Calculated properties

the Ti-In compound Ti3In [I4/mmm, #139] was studied in PBEsol+DMFT, where its largest lasting moment of a d shell in the paramagnet equals 0.225 μB, its largest instantaneous moment of a d shell equals 1.683 μB and its mass enhancement of the quasiparticles equals 1.258.